Simulation summary

Crystal, Space group, Theory, Heat of formation [eV/atom]
YHf4OsAu4, "P4/m, tetragonal", DFT-PBE, -0.56
MgPt3B, "P-62m, hexagonal", DFT-r2SCAN, -0.59